r²SCAN gives SmNiGa [P-62m] a D_calc of 8.44 g/cm3, an energy relative to competing phases of 22 meV/atom and a density of states at the Fermi level of 0.79 per eV per atom. r²SCAN gives Mg2Pd3Sb4 [I4/mmm] a D_calc of 7.01 g/cm3, an energy relative to competing phases of 236 meV/atom, a cohesive energy (E_coh) of 3.20 eV atom⁻¹ and a density of states at the Fermi level of 0.39 per eV per atom. r²SCAN predicts that LiAu3 [Pm-3m] has a D_calc of 15.23 g/cm3, an energy relative to competing phases of -25 meV/atom, a cohesive energy (E_coh) of 3.33 eV atom⁻¹ and a density of states at the Fermi level of 0.29 per eV per atom. r²SCAN gives CoSb2O4 [P42/mbc, No. 135] a D_calc of 5.65 g/cm3, an energy relative to competing phases of 12 meV/atom and a cohesive energy (E_coh) of 4.37 eV atom⁻¹. optB88-vdW gives germanium diselenide (GeSe2) [P-3m1, No. 164] a D_calc of 5.43 g/cm3, an energy relative to competing phases of 107 meV/atom and a density of states at the Fermi level of 0.35 per eV per atom. As measured, GeSe2 (amorphous) has a density of 4.22 g/cm³. r²SCAN gives Ca3Ge9B36C [R3m] a D_calc of 3.84 g/cm3, an energy relative to competing phases of -7 meV/atom and a cohesive energy (E_coh) of 5.77 eV atom⁻¹. r2SCAN+U predicts that NiAsO3 [R3, No. 146] has a D_calc of 5.83 g/cm3 and an energy relative to competing phases of 238 meV/atom. r2SCAN+U gives Li2BaMnV2O8 [P-3, No. 147] a D_calc of 4.15 g/cm3 and an energy relative to competing phases of -2 meV/atom. r²SCAN gives the cobalt hafnium nitride CoHf2N2 [I4/mmm, No. 139] a D_calc of 12.64 g/cm3, an energy relative to competing phases of -21 meV/atom, a cohesive energy (E_coh) of 6.96 eV atom⁻¹ and a density of states at the Fermi level of 0.18 per eV per atom. r²SCAN predicts that the Pr-Ni-Ga compound Pr4Ni3Ga [Pmm2, No. 25] has a D_calc of 7.19 g/cm3, an energy relative to competing phases of 21 meV/atom and a density of states at the Fermi level of 0.72 per eV per atom. r2SCAN+rVV10 gives the bismuth gallium oxide BiGaO3 [Pcca, No. 54] a D_calc of 7.91 g/cm3, an energy relative to competing phases of 16 meV/atom and a cohesive energy (E_coh) of 4.53 eV atom⁻¹. r²SCAN predicts that the zinc beryllium sulfide Zn4BeS5 [I-4m2, No. 119] has a D_calc of 3.87 g/cm3, an energy relative to competing phases of 22 meV/atom and a cohesive energy (E_coh) of 3.45 eV atom⁻¹.